| Crystal | Space group | Case | Functional | Remark | Result |
|---|---|---|---|---|---|
| CdNi3O4 | Pm-3m | under uniaxial strain of +1% in the [111] direction | DFT-PBE | doubtful | net magnetization 0.74 μB/atom |
| GeSi5 | Pmma | under uniaxial strain of -2.4% in the [010] direction | DFT-PBEsol | doubtful: the k-points may have missed a band edge, or a crossing of bands | calculated band-gap energy 0.23 eV |